Simulation summary

3C-SiC [F-43m], vacancy of Si next to interstitial H, 3C polytype, charge -1, spin 1, about C3v symmetry, nucleus: C with 3 Si at 1.83 Å, with the most spin, mean of 3 alike by DD-PBE0 on HSE06 geometries → ¹³C Fermi contact term a 56.5 MHz, b(¹³C) (where A∥ = a + 2b) 22.6 MHz, Voronoi spin population of the atom 0.507 electrons
cubic diamond (C), fluorine on a lattice site (F_C), charge +2, spin 1/2, about C3v symmetry, nucleus: C with 4 C at 1.53 to 1.55 Å, 2.53 Å from the atom with the most spin, mean of 3 alike, the higher in isotropic coupling's size of 2 such by PBEsol on HSE06 geometries → ¹³C Fermi contact term a 9.08 MHz, b(¹³C) (where A∥ = a + 2b) 0.55 MHz, Voronoi spin population of the atom 0.006 electrons
α-quartz SiO2 [P3221, trigonal], carbon–magnesium complex (C_O–Mg_Si), charge -1, spin 1/2, about C1 symmetry, nucleus: C with 1 O at 1.40 Å, 1 Si at 1.79 Å and 1 Mg at 2.06 Å, part of the defect and with the most spin by r²SCAN on HSE06 geometries (remark: in a test radical the isotropic part was over 25% off the all-electron value) → ¹³C Fermi contact term a 151 MHz, b(¹³C) (where A∥ = a + 2b) 70.6 MHz
alpha-Al2O3, carbon replacing aluminum (C_Al), charge +2, spin 1/2, about C1 symmetry, nucleus: C with 3 O at 1.29 to 1.30 Å, part of the defect, 2.85 Å from the atom with the most spin by HSE06 → ¹³C Fermi contact term a -0.10 MHz, b(¹³C) (where A∥ = a + 2b) 0.80 MHz, Voronoi spin population of the atom 0.000 electrons
c-Si, gold–carbon complex (Au_Si–C_i), charge 0, spin 3/2, about Cs symmetry, nucleus: C with 3 Si at 1.81 to 1.83 Å, part of the defect and with the most spin by DD-PBE0 on HSE06 geometries (remark: a state with opposed spins is lower; the ground state is unsure) → ¹³C Fermi contact term a 14.4 MHz, b(¹³C) (where A∥ = a + 2b) 14.7 MHz, Voronoi spin population of the atom 0.527 electrons
wurtzite AlN, carbon–vacancy complex (C_N–V_N), charge +1, spin 1/2, about Cs symmetry, nucleus: C with 4 Al at 1.85 to 1.99 Å, part of the defect, 4.44 Å from the atom with the most spin by DD-PBE0 on HSE06 geometries → ¹³C Fermi contact term a 19.0 MHz, b(¹³C) (where A∥ = a + 2b) 11.4 MHz, Voronoi spin population of the atom 0.117 electrons